Relaxed structures from a DFT study of NiCp(NO) adsorbed on Si-terminated NiSi2(111) precovered with 15.6 Ni per nm²

They can include metastable forms and reference structures, such as a clean host or a free molecule. Learned potentials proposed many of the starting structures, and made any amorphous part.

A slab (C5H5NNi55OSi72), relaxed in rev-vdW-DF2 with the first 54 atoms held:
139
Lattice="11.5344 0 0 -5.7672 9.9891 0 0 0 30" pbc="T T F"
Si 0 2.22 6
Si 3.845 2.22 6
Si 7.69 2.22 6
Si -1.922 5.55 6
Si 1.922 5.55 6
Si 5.767 5.55 6
Si -3.845 8.879 6
Si 0 8.879 6
Si 3.845 8.879 6
Ni 1.922 1.11 6.785
Ni 5.767 1.11 6.785
Ni 9.612 1.11 6.785
Ni 0 4.44 6.785
Ni 3.845 4.44 6.785
Ni 7.69 4.44 6.785
Ni -1.922 7.769 6.785
Ni 1.922 7.769 6.785
Ni 5.767 7.769 6.785
Si 0 0 7.57
Si 3.845 0 7.57
Si 7.69 0 7.57
Si -1.922 3.33 7.57
Si 1.922 3.33 7.57
Si 5.767 3.33 7.57
Si -3.845 6.659 7.57
Si 0 6.659 7.57
Si 3.845 6.659 7.57
Si 1.922 1.11 9.139
Si 5.767 1.11 9.139
Si 9.612 1.11 9.139
Si 0 4.44 9.139
Si 3.845 4.44 9.139
Si 7.69 4.44 9.139
Si -1.922 7.769 9.139
Si 1.922 7.769 9.139
Si 5.767 7.769 9.139
Ni 0 0 9.924
Ni 3.845 0 9.924
Ni 7.69 0 9.924
Ni -1.922 3.33 9.924
Ni 1.922 3.33 9.924
Ni 5.767 3.33 9.924
Ni -3.845 6.659 9.924
Ni 0 6.659 9.924
Ni 3.845 6.659 9.924
Si 0 2.22 10.709
Si 3.845 2.22 10.709
Si 7.69 2.22 10.709
Si -1.922 5.55 10.709
Si 1.922 5.55 10.709
Si 5.767 5.55 10.709
Si -3.845 8.879 10.709
Si 0 8.879 10.709
Si 3.845 8.879 10.709
Si -1.909 3.325 12.284
Si 1.936 3.324 12.285
Si 5.779 3.323 12.283
Si -3.834 6.649 12.283
Si 0.014 6.653 12.285
Si 3.857 6.652 12.297
Si -5.759 9.982 12.284
Si -1.912 9.981 12.289
Si 1.935 9.983 12.283
Ni 0.015 2.212 13.036
Ni 3.86 2.217 13.037
Ni 7.699 2.212 13.043
Ni -1.91 5.545 13.037
Ni 1.927 5.538 13.049
Ni 5.787 5.536 13.046
Ni -3.845 8.865 13.036
Ni 0.019 8.875 13.04
Ni 3.854 8.883 13.048
Si 1.945 1.096 13.91
Si 5.765 1.098 13.939
Si 3.857 4.442 13.932
Si -1.909 7.776 13.91
Si 1.942 7.757 13.934
Si 5.759 7.753 13.931
Si 9.631 1.11 13.951
Si 0.005 4.43 13.952
Si 7.71 4.435 13.95
Si 0.056 2.192 15.37
Si 3.863 2.246 15.387
Si 7.678 2.196 15.352
Si 1.91 5.524 15.411
Si 5.797 5.528 15.408
Si -1.912 5.587 15.37
Si -3.876 8.84 15.381
Si 0.049 8.868 15.39
Si 3.849 8.896 15.41
Ni 1.993 1.057 16.148
Ni -1.906 7.824 16.149
Ni 5.751 1.089 16.204
Ni 9.645 1.139 16.212
Ni -0.018 4.413 16.212
Ni 7.744 4.417 16.211
Ni 3.854 4.465 16.176
Ni 1.964 7.729 16.178
Ni 5.739 7.738 16.177
Ni 7.668 2.185 17.532
Ni 0.069 2.183 17.571
Ni 3.872 2.241 17.605
Ni 1.887 5.51 17.643
Ni 5.828 5.521 17.636
Ni -1.917 5.601 17.572
Ni -3.884 8.837 17.603
Ni 0.052 8.885 17.609
Ni 3.855 8.926 17.639
Si -1.905 3.322 17.699
Si -1.942 9.961 17.944
Si 3.853 6.649 18.08
Si 5.82 3.329 18.209
Si 0.017 6.652 18.217
Si 5.759 9.986 18.224
Si 7.731 0.025 18.262
Si 1.937 3.326 18.256
Si 7.698 6.626 18.254
Ni 1.952 1.086 18.688
Ni 3.875 4.444 18.714
Ni 5.755 7.749 18.736
Ni -1.91 7.784 18.685
Ni 1.95 7.768 18.717
Ni -0.118 4.361 18.78
Ni 5.655 1.045 18.872
Ni 9.641 1.261 18.873
Ni 7.841 4.354 18.872
Ni 7.451 2.052 19.965
C -1.284 3.687 20.377
N 5.986 1.287 20.647
H -0.314 4.25 20.567
C 10.158 2.275 20.718
C 8.978 4.309 20.716
H -0.489 1.666 20.9
H -2.642 5.381 20.903
C 8.905 2.077 21.414
C 8.182 3.319 21.41
O 5.445 1.1 21.692
H 8.694 1.216 22.05
H 7.328 3.562 22.043

A slab (C5H5NNi55OSi72), relaxed in rev-vdW-DF2 with the first 54 atoms held:
139
Lattice="11.5344 0 0 -5.7672 9.9891 0 0 0 30" pbc="T T F"
Si 0 2.22 6
Si 3.845 2.22 6
Si 7.69 2.22 6
Si -1.922 5.55 6
Si 1.922 5.55 6
Si 5.767 5.55 6
Si -3.845 8.879 6
Si 0 8.879 6
Si 3.845 8.879 6
Ni 1.922 1.11 6.785
Ni 5.767 1.11 6.785
Ni 9.612 1.11 6.785
Ni 0 4.44 6.785
Ni 3.845 4.44 6.785
Ni 7.69 4.44 6.785
Ni -1.922 7.769 6.785
Ni 1.922 7.769 6.785
Ni 5.767 7.769 6.785
Si 0 0 7.57
Si 3.845 0 7.57
Si 7.69 0 7.57
Si -1.922 3.33 7.57
Si 1.922 3.33 7.57
Si 5.767 3.33 7.57
Si -3.845 6.659 7.57
Si 0 6.659 7.57
Si 3.845 6.659 7.57
Si 1.922 1.11 9.139
Si 5.767 1.11 9.139
Si 9.612 1.11 9.139
Si 0 4.44 9.139
Si 3.845 4.44 9.139
Si 7.69 4.44 9.139
Si -1.922 7.769 9.139
Si 1.922 7.769 9.139
Si 5.767 7.769 9.139
Ni 0 0 9.924
Ni 3.845 0 9.924
Ni 7.69 0 9.924
Ni -1.922 3.33 9.924
Ni 1.922 3.33 9.924
Ni 5.767 3.33 9.924
Ni -3.845 6.659 9.924
Ni 0 6.659 9.924
Ni 3.845 6.659 9.924
Si 0 2.22 10.709
Si 3.845 2.22 10.709
Si 7.69 2.22 10.709
Si -1.922 5.55 10.709
Si 1.922 5.55 10.709
Si 5.767 5.55 10.709
Si -3.845 8.879 10.709
Si 0 8.879 10.709
Si 3.845 8.879 10.709
Si -1.908 3.321 12.289
Si 1.939 3.324 12.283
Si 5.78 3.323 12.283
Si -3.832 6.652 12.282
Si 0.011 6.654 12.286
Si 3.855 6.654 12.285
Si -5.754 9.978 12.283
Si -1.91 9.982 12.297
Si 1.932 9.982 12.286
Ni 0.026 2.205 13.035
Ni 3.86 2.223 13.047
Ni 7.697 2.214 13.039
Ni -1.914 5.546 13.039
Ni 1.932 5.542 13.037
Ni 5.783 5.541 13.042
Ni -3.84 8.864 13.047
Ni 0.019 8.868 13.048
Ni 3.856 8.875 13.037
Si 1.954 1.091 13.931
Si 5.771 1.099 13.932
Si 9.623 1.116 13.91
Si 0 4.427 13.911
Si 7.714 4.425 13.942
Si -1.91 7.772 13.933
Si 3.85 4.44 13.951
Si 1.941 7.759 13.951
Si 5.769 7.765 13.951
Si 0.06 2.186 15.379
Si 3.859 2.238 15.408
Si 7.668 2.206 15.39
Si 1.891 5.521 15.371
Si 5.804 5.53 15.351
Si -1.922 5.575 15.39
Si -3.852 8.857 15.408
Si 0.042 8.856 15.412
Si 3.853 8.921 15.371
Ni 9.635 1.169 16.148
Ni -0.04 4.392 16.148
Ni 1.981 1.076 16.177
Ni 5.754 1.076 16.176
Ni 7.732 4.414 16.207
Ni 3.847 4.471 16.211
Ni 1.974 7.739 16.212
Ni -1.898 7.798 16.177
Ni 5.74 7.754 16.211
Ni 5.816 5.523 17.532
Ni 0.067 2.182 17.6
Ni 7.665 2.215 17.607
Ni 3.858 2.268 17.638
Ni 1.882 5.508 17.572
Ni -1.933 5.574 17.608
Ni -3.879 8.843 17.638
Ni 0.062 8.845 17.644
Ni 3.859 8.936 17.572
Si 3.856 6.654 17.704
Si -1.874 3.303 17.931
Si -1.904 9.979 18.076
Si 1.96 3.328 18.244
Si 5.756 3.355 18.23
Si 0.015 6.655 18.242
Si 7.662 6.657 18.242
Si -5.746 9.959 18.238
Si 1.934 9.979 18.247
Ni 1.959 1.089 18.731
Ni 5.763 1.11 18.718
Ni 9.628 1.128 18.686
Ni -0.008 4.418 18.686
Ni -1.923 7.774 18.719
Ni 2.063 7.688 18.78
Ni 7.825 4.359 18.875
Ni 3.849 4.59 18.871
Ni 5.638 7.694 18.871
Ni 6.044 5.397 19.964
C 3.234 7.01 20.382
N 7.467 4.557 20.648
H 2.26 7.568 20.562
C 3.334 5.6 20.723
C 4.502 7.638 20.72
H 2.451 4.984 20.904
H 4.585 8.712 20.899
C 4.59 5.407 21.416
C 5.304 6.654 21.414
O 7.947 4.261 21.697
H 6.158 6.903 22.045
H 4.808 4.548 22.05

A slab (C5H5NNi55OSi72), relaxed in rev-vdW-DF2 with the first 54 atoms held:
139
Lattice="11.5344 0 0 -5.7672 9.9891 0 0 0 30" pbc="T T F"
Si 0 2.22 6
Si 3.845 2.22 6
Si 7.69 2.22 6
Si -1.922 5.55 6
Si 1.922 5.55 6
Si 5.767 5.55 6
Si -3.845 8.879 6
Si 0 8.879 6
Si 3.845 8.879 6
Ni 1.922 1.11 6.785
Ni 5.767 1.11 6.785
Ni 9.612 1.11 6.785
Ni 0 4.44 6.785
Ni 3.845 4.44 6.785
Ni 7.69 4.44 6.785
Ni -1.922 7.769 6.785
Ni 1.922 7.769 6.785
Ni 5.767 7.769 6.785
Si 0 0 7.57
Si 3.845 0 7.57
Si 7.69 0 7.57
Si -1.922 3.33 7.57
Si 1.922 3.33 7.57
Si 5.767 3.33 7.57
Si -3.845 6.659 7.57
Si 0 6.659 7.57
Si 3.845 6.659 7.57
Si 1.922 1.11 9.139
Si 5.767 1.11 9.139
Si 9.612 1.11 9.139
Si 0 4.44 9.139
Si 3.845 4.44 9.139
Si 7.69 4.44 9.139
Si -1.922 7.769 9.139
Si 1.922 7.769 9.139
Si 5.767 7.769 9.139
Ni 0 0 9.924
Ni 3.845 0 9.924
Ni 7.69 0 9.924
Ni -1.922 3.33 9.924
Ni 1.922 3.33 9.924
Ni 5.767 3.33 9.924
Ni -3.845 6.659 9.924
Ni 0 6.659 9.924
Ni 3.845 6.659 9.924
Si 0 2.22 10.709
Si 3.845 2.22 10.709
Si 7.69 2.22 10.709
Si -1.922 5.55 10.709
Si 1.922 5.55 10.709
Si 5.767 5.55 10.709
Si -3.845 8.879 10.709
Si 0 8.879 10.709
Si 3.845 8.879 10.709
Si -1.915 3.322 12.289
Si 1.932 3.327 12.279
Si 5.781 3.324 12.28
Si -3.836 6.649 12.288
Si 0.015 6.655 12.296
Si 3.86 6.657 12.289
Si -5.759 9.981 12.284
Si -1.91 9.979 12.28
Si 1.939 9.984 12.289
Ni 0.012 2.213 13.035
Ni 3.856 2.213 13.024
Ni 7.698 2.216 13.05
Ni -1.916 5.54 13.047
Ni 1.944 5.542 13.043
Ni 5.78 5.538 13.049
Ni -3.833 8.871 13.036
Ni 0.016 8.883 13.043
Ni 3.857 8.873 13.046
Si 1.924 1.097 13.92
Si 9.624 1.099 13.926
Si 0.018 4.434 13.92
Si 3.861 4.436 13.949
Si -1.905 7.768 13.921
Si 1.938 7.765 13.932
Si 5.774 7.766 13.926
Si 5.784 1.107 13.952
Si 7.695 4.429 13.967
Si 3.834 2.203 15.318
Si 0.005 2.208 15.376
Si 7.718 2.189 15.4
Si -1.917 5.54 15.388
Si 1.944 5.557 15.396
Si 5.765 5.568 15.398
Si -3.841 8.867 15.377
Si 0.032 8.875 15.396
Si 3.85 8.87 15.425
Ni 1.923 1.089 16.175
Ni 5.776 1.115 16.22
Ni 9.637 1.101 16.17
Ni 0.033 4.424 16.158
Ni 3.869 4.419 16.218
Ni 7.666 4.409 16.236
Ni -1.901 7.779 16.159
Ni 1.936 7.757 16.179
Ni 5.784 7.768 16.17
Ni 3.832 2.199 17.482
Ni 0.025 2.183 17.595
Ni 7.705 2.187 17.625
Ni -1.908 5.543 17.592
Ni 1.979 5.569 17.624
Ni 5.761 5.559 17.622
Ni -3.855 8.896 17.597
Ni 0.062 8.899 17.624
Si 5.774 3.318 17.663
Ni 3.842 8.864 17.656
Si 1.918 3.352 17.916
Si -1.891 9.949 17.913
Si -1.886 3.312 18.088
Si -3.826 6.676 18.108
Si 0.03 0.003 18.213
Si 0.026 6.659 18.169
Si 7.678 0.021 18.34
Si 3.869 6.615 18.326
Ni 9.638 1.11 18.725
Ni 0.025 4.43 18.681
Ni -1.905 7.775 18.679
Ni 5.791 7.768 18.726
Ni 2.065 1.176 18.762
Ni 7.771 4.47 18.828
Ni 1.939 7.764 18.759
Ni 5.661 1.168 18.875
Ni 3.857 4.297 18.879
Ni 6.003 3.436 19.941
C 3.182 1.817 20.355
H 2.225 1.272 20.617
N 7.437 4.28 20.587
C 4.46 1.185 20.685
C 3.295 3.237 20.693
H 4.532 0.116 20.899
H 2.414 3.845 20.914
C 5.271 2.169 21.367
C 4.556 3.423 21.376
O 7.908 4.545 21.652
H 6.125 1.917 21.996
H 4.778 4.279 22.015

A slab (C5H5NNi55OSi72), relaxed in rev-vdW-DF2 with the first 54 atoms held:
139
Lattice="11.5344 0 0 -5.7672 9.9891 0 0 0 30" pbc="T T F"
Si 0 2.22 6
Si 3.845 2.22 6
Si 7.69 2.22 6
Si -1.922 5.55 6
Si 1.922 5.55 6
Si 5.767 5.55 6
Si -3.845 8.879 6
Si 0 8.879 6
Si 3.845 8.879 6
Ni 1.922 1.11 6.785
Ni 5.767 1.11 6.785
Ni 9.612 1.11 6.785
Ni 0 4.44 6.785
Ni 3.845 4.44 6.785
Ni 7.69 4.44 6.785
Ni -1.922 7.769 6.785
Ni 1.922 7.769 6.785
Ni 5.767 7.769 6.785
Si 0 0 7.57
Si 3.845 0 7.57
Si 7.69 0 7.57
Si -1.922 3.33 7.57
Si 1.922 3.33 7.57
Si 5.767 3.33 7.57
Si -3.845 6.659 7.57
Si 0 6.659 7.57
Si 3.845 6.659 7.57
Si 1.922 1.11 9.139
Si 5.767 1.11 9.139
Si 9.612 1.11 9.139
Si 0 4.44 9.139
Si 3.845 4.44 9.139
Si 7.69 4.44 9.139
Si -1.922 7.769 9.139
Si 1.922 7.769 9.139
Si 5.767 7.769 9.139
Ni 0 0 9.924
Ni 3.845 0 9.924
Ni 7.69 0 9.924
Ni -1.922 3.33 9.924
Ni 1.922 3.33 9.924
Ni 5.767 3.33 9.924
Ni -3.845 6.659 9.924
Ni 0 6.659 9.924
Ni 3.845 6.659 9.924
Si 0 2.22 10.709
Si 3.845 2.22 10.709
Si 7.69 2.22 10.709
Si -1.922 5.55 10.709
Si 1.922 5.55 10.709
Si 5.767 5.55 10.709
Si -3.845 8.879 10.709
Si 0 8.879 10.709
Si 3.845 8.879 10.709
Si -1.909 3.324 12.285
Si 1.935 3.323 12.283
Si 5.781 3.325 12.284
Si 3.855 6.649 12.283
Si -3.831 6.653 12.285
Si 0.012 6.652 12.297
Si -5.756 9.981 12.289
Si -1.91 9.983 12.283
Si 1.931 9.982 12.284
Ni 0.015 2.217 13.037
Ni 3.854 2.212 13.043
Ni 7.704 2.212 13.036
Ni -1.917 5.538 13.049
Ni 1.943 5.535 13.046
Ni 5.78 5.545 13.037
Ni -3.826 8.874 13.039
Ni 0.009 8.883 13.048
Ni 3.844 8.865 13.036
Si 1.92 1.098 13.939
Si 9.635 1.096 13.91
Si 0.012 4.442 13.932
Si -1.903 7.757 13.934
Si 1.915 7.752 13.931
Si 5.78 7.776 13.91
Si 5.786 1.11 13.951
Si 3.865 4.435 13.95
Si 7.694 4.43 13.952
Si 0.019 2.246 15.388
Si 3.833 2.196 15.352
Si 7.745 2.192 15.369
Si -1.935 5.524 15.411
Si 1.952 5.527 15.408
Si 5.778 5.587 15.37
Si 3.813 8.841 15.381
Si -3.796 8.868 15.39
Si 0.005 8.896 15.41
Ni 9.683 1.057 16.148
Ni 5.783 7.824 16.149
Ni 1.907 1.088 16.204
Ni 5.8 1.139 16.212
Ni 3.9 4.417 16.211
Ni 7.673 4.412 16.212
Ni 0.009 4.465 16.176
Ni -1.88 7.73 16.178
Ni 1.895 7.737 16.177
Ni 3.823 2.185 17.532
Ni 0.028 2.241 17.605
Ni 7.758 2.182 17.571
Ni -1.957 5.51 17.643
Ni 1.983 5.519 17.636
Ni 5.774 5.601 17.572
Ni 3.806 8.837 17.603
Ni -3.793 8.884 17.609
Ni 0.011 8.926 17.639
Si 5.785 3.322 17.699
Si 5.747 9.961 17.944
Si 0.009 6.648 18.079
Si 1.976 3.328 18.213
Si -3.828 6.652 18.219
Si 1.915 9.985 18.226
Si 3.887 0.024 18.258
Si -1.908 3.326 18.254
Si 3.853 6.626 18.252
Ni 9.643 1.087 18.688
Ni 0.031 4.444 18.715
Ni 1.911 7.748 18.736
Ni -1.894 7.767 18.717
Ni 5.78 7.784 18.685
Ni 7.572 4.36 18.78
Ni 1.812 1.043 18.872
Ni 5.796 1.261 18.873
Ni 3.997 4.354 18.872
Ni 3.605 2.053 19.965
C 6.406 3.687 20.377
N 2.147 1.276 20.647
H 7.377 4.249 20.567
C 6.313 2.275 20.718
C 5.134 4.309 20.715
H 7.2 1.665 20.901
H 5.049 5.382 20.901
C 5.06 2.077 21.414
C 4.338 3.32 21.41
O 1.615 1.071 21.693
H 3.484 3.564 22.043
H 4.849 1.217 22.05

A slab (C5H5NNi55OSi72), relaxed in rev-vdW-DF2 with the first 54 atoms held:
139
Lattice="11.5344 0 0 -5.7672 9.9891 0 0 0 30" pbc="T T F"
Si 0 2.22 6
Si 3.845 2.22 6
Si 7.69 2.22 6
Si -1.922 5.55 6
Si 1.922 5.55 6
Si 5.767 5.55 6
Si -3.845 8.879 6
Si 0 8.879 6
Si 3.845 8.879 6
Ni 1.922 1.11 6.785
Ni 5.767 1.11 6.785
Ni 9.612 1.11 6.785
Ni 0 4.44 6.785
Ni 3.845 4.44 6.785
Ni 7.69 4.44 6.785
Ni -1.922 7.769 6.785
Ni 1.922 7.769 6.785
Ni 5.767 7.769 6.785
Si 0 0 7.57
Si 3.845 0 7.57
Si 7.69 0 7.57
Si -1.922 3.33 7.57
Si 1.922 3.33 7.57
Si 5.767 3.33 7.57
Si -3.845 6.659 7.57
Si 0 6.659 7.57
Si 3.845 6.659 7.57
Si 1.922 1.11 9.139
Si 5.767 1.11 9.139
Si 9.612 1.11 9.139
Si 0 4.44 9.139
Si 3.845 4.44 9.139
Si 7.69 4.44 9.139
Si -1.922 7.769 9.139
Si 1.922 7.769 9.139
Si 5.767 7.769 9.139
Ni 0 0 9.924
Ni 3.845 0 9.924
Ni 7.69 0 9.924
Ni -1.922 3.33 9.924
Ni 1.922 3.33 9.924
Ni 5.767 3.33 9.924
Ni -3.845 6.659 9.924
Ni 0 6.659 9.924
Ni 3.845 6.659 9.924
Si 0 2.22 10.709
Si 3.845 2.22 10.709
Si 7.69 2.22 10.709
Si -1.922 5.55 10.709
Si 1.922 5.55 10.709
Si 5.767 5.55 10.709
Si -3.845 8.879 10.709
Si 0 8.879 10.709
Si 3.845 8.879 10.709
Si -1.912 3.327 12.284
Si 1.935 3.328 12.288
Si 5.777 3.327 12.289
Si -3.833 6.648 12.289
Si 0.009 6.649 12.289
Si 3.856 6.651 12.28
Si -5.754 9.984 12.28
Si -1.912 9.979 12.296
Si 1.929 9.983 12.279
Ni 0.012 2.215 13.036
Ni 3.856 2.22 13.047
Ni 7.7 2.213 13.034
Ni -1.912 5.543 13.046
Ni 1.938 5.545 13.049
Ni 5.774 5.545 13.05
Ni -3.842 8.865 13.044
Ni 0.016 8.865 13.043
Ni 3.855 8.874 13.024
Si 1.931 1.097 13.922
Si 5.779 1.098 13.92
Si 9.623 1.116 13.92
Si 0.005 4.437 13.926
Si 7.704 4.436 13.926
Si -1.913 7.759 13.932
Si 1.932 7.758 13.949
Si 3.855 4.441 13.967
Si 5.777 7.758 13.953
Si 3.852 8.899 15.318
Si 0.011 2.224 15.377
Si 3.854 2.221 15.388
Si 7.7 2.222 15.376
Si 1.903 5.544 15.398
Si 5.806 5.542 15.4
Si -1.914 5.551 15.424
Si -3.828 8.855 15.397
Si 0.003 8.858 15.396
Ni 1.923 1.088 16.16
Ni 5.795 1.09 16.158
Ni 9.628 1.121 16.174
Ni 0.007 4.428 16.17
Ni 7.708 4.424 16.17
Ni 3.857 4.476 16.237
Ni -1.908 7.766 16.179
Ni 1.95 7.761 16.217
Ni 5.764 7.76 16.22
Ni 3.853 8.903 17.482
Ni -0.022 2.222 17.597
Ni 3.854 2.213 17.592
Ni 7.73 2.218 17.595
Ni 1.908 5.553 17.623
Ni 5.8 5.555 17.624
Ni -3.835 8.818 17.625
Ni 0.007 8.822 17.623
Ni -1.915 5.562 17.655
Si 3.855 6.662 17.664
Si -5.721 9.984 17.916
Si 1.897 9.984 17.915
Si 1.914 3.308 18.109
Si 5.798 3.309 18.089
Si 9.621 3.305 18.212
Si -1.913 9.969 18.168
Si 0.046 6.663 18.326
Si 7.662 6.661 18.341
Ni 1.923 1.094 18.68
Ni 5.785 1.096 18.681
Ni 0.009 4.422 18.726
Ni 7.699 4.419 18.725
Ni 9.623 0.957 18.761
Ni 3.857 4.358 18.829
Ni -1.913 7.76 18.759
Ni 2.046 7.833 18.878
Ni 5.658 7.834 18.877
Ni 3.859 6.406 19.942
C 3.854 9.662 20.356
H 9.62 0.774 20.616
N 3.854 4.742 20.588
C 2.676 8.86 20.689
C 5.036 8.865 20.69
H 1.711 9.323 20.905
H 5.999 9.332 20.907
C 3.136 7.671 21.371
C 4.58 7.673 21.371
O 3.866 4.201 21.652
H 2.5 7.053 22.006
H 5.219 7.057 22.005
